defect pyrochlore Pb4Ru4O13, compare: elements / RPBE / V_RPBE 13.63 Å^3/atom / RPBE enthalpy of formation ΔH_f at 0 K -0.938 eV/atom / largest atomic magnetic moment calculated with the RPBE functional 0.70 μ_B
monoclinic Pt3In5 (No. 12) / the RPA on formation and cohesion (on r²SCAN's orbitals) / cohesive energy E_coh from ACFDT-RPA 4.17 eV/atom
tetragonal Zr4PdCuGe4P2S2(001) surface (No. 115) / the study of adsorption in HSE06+D4 (starting from r²SCAN's structures) / H* adsorption energy ΔE_ads (hybrid DFT, HSE06+D4) 0.91 eV / HSE06-D4 adsorption energy of CO -0.59 eV / E_ads(H) − E_ads(CO) (HSE06+D4) 1.50 eV
Os2VGa (Fm-3m) / DFT-r2SCAN / volume per atom 13.6 Å^3/atom